Compound; Symmetry; Case; Theory; Remark; Result
the gas-phase dissociation Sn(SH)2 → Sn(SH) + SH; -; -; CCSD(T)//ωB97X-D3(BJ); not checked against measurements; bond cleavage energy at 0 K 3.08 eV
a-SiO2 with 4.1 Si-CH3 groups/nm²; -; etch step (*O)3Si(CH3) + HF(g) → (*O)2SiF(CH3) + *OH (HF breaking the Si-O back bond), initial d(Si-O) = 1.61, 1.64, 1.66 Å and d(Si-C) = 1.84 Å at the reacting Si, 1.66 Å bond broken, cell area 1.45 nm²; r²SCAN+rVV10; "may include the release of crowding strain; one patch of a glass that a learned potential made; one site of one small amorphous model"; out-of-plane dipole change per cell with the reaction products still adsorbed (relative to the surface before reaction, positive outwards) -0.04 e Å
gas-phase dissociative ionization e⁻ + SnF4(py) → SnF3(py)⁺ + F + 2 e⁻; -; py: pyridine; r²SCAN-D4//ωB97X-D3(BJ); not checked against measurements; thermochemical threshold at 0 K 11.87 eV
product complex for the gas-phase ligand-exchange reaction MoCl4 + Al(CH3)3 → Mo(CH3)Cl3 + Al(CH3)2Cl; -; total spin 1; ωB97M-V//ωB97X-D3(BJ); not checked against measurements; enthalpy relative to the separated reactants at 298 K -152.1 kJ mol⁻¹
H2O* + Cl* → HCl* + OH* on Si-terminated Mo3Si(110); -; -; optB88-vdW//rev-vdW-DF2; not checked against measurements; reaction energy with each species adsorbed separately 0.56 eV
InGaZnO4 (IGZO); P2/m, No. 10; Zn antisite on the In site, Ga and Zn ordered in rows, charge 0, spin 1/2, on the In site with 6 O at a mean 2.19 Å, about C2h symmetry, nucleus: Zn with 6 O at 2.04 to 2.29 Å, part of the defect, 2.04 Å from the atom with the most spin; r²SCAN on HSE06 geometries; -; "⁶⁷Zn electric quadrupole coupling e²qQ/h 7.04 MHz; Voronoi spin population of the atom 0.096 electrons"
β-Si3N4(0001) with 6.0 NH2 and 6.0 NH per nm²; -; "F atom (in F5Mo; bonded to Mo; F-Mo 1.90 Å; one of 4 alike) of the adsorbed product of the step N-H* + MoF6 → N-MoF5* + HF, coverage 0.67 per nm²"; HSE06 ΔSCF on r²SCAN+rVV10 geometries; "its lab check passed, but had no case like this; the product may have lower forms"; F 1s binding energy (referenced to the vacuum level of the adsorbate-free surface, calibrated to one measured line) 687.85 eV
clean Ru(0001) surface; -; band of the umbrella of CH3 bonded to Si (one mode per cell) at the reacting site before the step Cl* + SiMe3* → SiMe3Cl (earlier: SiMe3Cl dissociates at its bond to Cl), in-plane cell area of 1.0 nm²; r²SCAN+rVV10; such values missed their lab check in r2SCAN+rVV10; "harmonic vibrational wavenumber ν̃ 1238 cm-1; harmonic wavenumber ν̃ of the deuterated analogue (D instead of H) 969 cm-1"